{"compound": "MgIn2Se4", "space_group": "I-42m", "system": "+1.6% biaxial strain in the (110) plane, other dimensions held", "method": "HSE06", "calculated smallest valence-to-conduction band gap at the same k-point [eV]": 1.906, "strain energy [meV atom⁻¹]": 3.286, "average in-plane normal stress (+ tensile, − compressive) [GPa]": 1.100}
{"compound": "TaMo₅", "space_group": "Cmmm", "system": "under 10 GPa pressure", "method": "r²SCAN", "atomic volume [Å³ per atom]": 15}